Simulation summary

compound; system; method; remark; Bader charge on the reacting N atom in the transition state [e]; Bader charge on the reacting H atom in the transition state [e]; Bader charge on the reacting Al atom in the transition state [e]; Bader charge on the reacting O atom in the transition state [e]
β-Si3N4(0001) surface with 6.0 NH2/nm² and 6.0 NH/nm²; reaction N-H* + AlMe2(OiPr) → N-AlMe2* + iPrOH (first ligand exchange), calculated in a cell of 1.50 square nanometers; r2SCAN+rVV10; charges from the smooth valence density; -1.95; 0.58; 2.34; -1.32